Calculated properties

We ran LAK on r2SCAN geometries on an O atom (neighbours Ga at 1.82 Å (which has 3 O), In at 2.13 Å (6 O), In at 2.13 Å (5 O); 2.86 Å from the defect) at an O vacancy (charge +1; the missing O was bonded to 2 In and 1 Ga; nearest metals Ga at 1.7 Å, In at 2.0 Å, In at 2.3 Å, Ga at 3.4 Å and Ga at 3.4 Å) in amorphous ternary oxide containing indium and gallium in a mole ratio of 1 to 2 (remark: a learned potential made the glass; this form is never the stable one in HSE06) and found that its local s spin magnetization inside the PAW sphere is 0.007 electrons and its p-projected spin density integrated over the atomic PAW sphere is 0.061 electrons.

We ran rev-vdW-DF2 on the elementary step *NH → *H + *N on the Co/Si-terminated (100) surface of CoSi (remark: not checked against measurements) and found that its reaction energy for separately adsorbed reactants and products is 0.68 eV.

We ran PBEsol on monoclinic HfO₂, space group P21/c, doped with strontium (3.12% of cation sites) and containing 1.56% compensating oxygen vacancies (coherent with the (111) plane of the polar phase at +2% biaxial strain, in its own most stable orientation, one SQS supercell (Hf₃₁SrO₆₃)) (remark: not checked against measurements) and found that its smallest pseudocubic lattice constant is 4.941 Å, its median of the three pseudocubic lattice parameters is 5.113 Å and its largest of the three pseudocubic cell lengths is 5.310 Å.

When the gas-phase dissociative electron attachment e⁻ + TeH(CF3) → TeH⁻ + CF3 is calculated with B2GP-PLYP-D3(BJ)//ωB97X-D3(BJ) (remark: not checked against measurements), the 0 K thermochemical threshold energy is 0.14 eV.

When the gas-phase reaction RuCpEt(CO)2 + H2O → RuCp(OH)(CO)2 + C2H6 is calculated with transition-state theory on ωB97M-V//PBE0-D3(BJ) (remark: not checked against measurements; the barrier from the reactants' complex may be much higher), the log10 k_eff (s⁻¹) per molecule at 100 Pa co-reactant pressure and 200 °C is -22.0, the log10 k_eff (s⁻¹) per molecule at 100 Pa co-reactant pressure and 300 °C is -17.7 and the log10 k_eff (s⁻¹) per molecule at 100 Pa co-reactant pressure and 400 °C is -14.7.

When Mg₃Hg (P6₃/mmc) (r2SCAN-relaxed structure) is calculated with r2SCAN + spin-orbit coupling + Boltzmann transport with a constant mean free path (remark: not checked against measurements), the [ρ(B) − ρ(0)]/ρ(0) (orbital, B ⊥ J, mean of three axes, Bλ = 100 T nm) is 2.1 %, the [ρ(B) − ρ(0)]/ρ(0) (orbital, B ⊥ J, mean of three axes, Bλ = 1000 T nm) is 56 %, the three-axis-averaged longitudinal orbital magnetoresistance at Bλ = 100 T·nm is 0.47 % and the three-axis-averaged longitudinal orbital magnetoresistance at Bλ = 1000 T·nm is 9.3 %.

We ran rev-vdW-DF2 on C2H2 adsorbed on Rh(111) precovered with 23.8 B per nm² (1.01 nm² cell) (remark: this method missed its lab check on clean surfaces; the surface itself rearranges; the layer rearranges into a lower form than its reference; the layer has a lower arrangement that the search missed) and found that its adsorption energy E_ads (negative = bound) is -3.47 eV and its adsorption energy difference from the bare surface (positive if weaker) is -0.61 eV.

When aqueous [ReO2F3(HF)] (distorted octahedral, singlet) is calculated with B3LYP-D4/C-PCM with no outer waters, the max. harmonic vib. freq. is 3808 cm-1.

We ran r2SCAN on the Al-C pair (Al on Ir's site and interstitial C) in Ir (Fm3̄m) (cell with 108 lattice sites, defect–defect distance 2.18 Å, 4 bridging host atoms, C 5-fold coordinated to Ir) and found that its relaxation volume difference ΔΩ_rel (pair minus sum of isolated defects) is -0.4 Å^3, its largest displacement among the host lattice atoms is 0.12 Å, its Al Bader charge is 2.26 e, its shortest aluminum-iridium distance is 2.60 Å, its displacement of Al from the ideal lattice site is 0.19 Å and its C Bader charge is -0.86 e.

We ran LAK + defect scattering theory on Bᵢ in RhSi (Pnma) (remark: not checked against measurements; only the initial slope, as a whole at.% may add far less; may not be converged with the cell's size) and found that its orientationally averaged specific residual resistivity (dilute limit) is 136 μΩ cm per at.%.

When a Ru atom (bonded to 6 C, and to 2 O and Mo of the surface) of intact adsorbed (benzene)(1,3-cyclohexadiene)ruthenium on p(2×1)-O/Mo(110) (0.5 ML, threefold hollow) (adsorbed at an areal density of 0.89/nm²) is calculated with r2SCAN ΔSCF on r2SCAN+rVV10 geometries (remark: not checked against measurements; partly dissociated, with a bond stretched by over 18%; at best metastable, as a reacted form is lower; less sure for a transition metal in a compound), the core-level Ru 3d5/2 binding-energy shift (relative to Ru bonded to 10 C in gaseous Ru(C6H6)(chd), after adding the adsorbate-free surface's work function) is -0.42 eV, the initial-state part of the Ru 3d5/2 shift (relative to Ru bonded to 10 C in gaseous Ru(C6H6)(chd), after adding the adsorbate-free surface's work function) is 1.83 eV and the final-state (screening) part of the Ru 3d5/2 shift (relative to Ru bonded to 10 C in gaseous Ru(C6H6)(chd), after adding the adsorbate-free surface's work function) is -2.25 eV.

When the reaction SiBrCl3* → SiCl3* + Br* on Si-terminated C49-TiSi2(021) (axes a < c < b) is calculated with RPBE//rev-vdW-DF2 (remark: not checked against measurements), the reaction energy for separately adsorbed reactants and products is -0.76 eV.

We ran rev-vdW-DF2//r2SCAN+rVV10 on the reaction [C2H3O2]* + Ru(acac)2(CO)2 → [C2H3O2]Ru(acac)2(CO)* + CO (Ru(acac)2(CO)2 = bis(acetylacetonato)dicarbonylruthenium) at a full inhibitor layer of acetic acid (bound by AcOH + OH* → C2H3O2* + H2O; 3.4 per nm²) on amorphous SiO2 with 4.1 OH per nm² (1.45 nm² cell) (remark: not checked against measurements; one patch of a glass that a learned potential made; the slab has a lower form) and found that its ΔE_rxn (separated reactants → adsorbed products) is 0.61 eV.

We ran LDA on TiO₂ (anatase, 8 f.u.) with Ti partially replaced by 1 Be and 2 Ta (relaxed to zero stress, lowest-energy configuration sampled, SG P1, axes as in ideal anatase, a ≤ b) (remark: the same calculation in r2SCAN+rVV10 missed its lab check; the cell is polar, so this may be a frozen ferroelectric's response) and found that its soft-mode frequency along the a axis is 217 cm-1, its soft-mode frequency along the b axis is 249 cm-1, its soft-mode frequency (E ∥ c) is 386 cm-1, its relative contribution of the soft mode to the lattice dielectric constant along a is 0.16, its relative contribution of the soft mode to the lattice dielectric constant along b is 0.26 and its soft-mode share of the c-axis lattice permittivity is 0.13.

When a 5-layer stack of WS2 in AbA CaC BcB CaC AcA stacking (site letters run upward through the stack, cations lowercase and anions uppercase) is calculated with LDA (remark: not checked against measurements), the lattice constant (fixed at the monolayer value) is 3.131 Å, the dipole potential step (upper vacuum relative to lower vacuum) is 79.7 mV and the out-of-plane 2D polarization (positive upward) is 0.706 pC/m.

When CO adsorbed on the Ru(101̄5) surface is calculated with r2SCAN+rVV10//rev-vdW-DF2 (remark: the same calculation in rev-vdW-DF2 missed its lab check on binding energies), the Gibbs free energy change on adsorption (harmonic) at 200 °C and 10 Pa is -1.19 eV, the Gibbs free energy change on adsorption (harmonic) at 300 °C and 10 Pa is -0.94 eV and the Gibbs free energy change on adsorption (harmonic) at 400 °C and 10 Pa is -0.69 eV.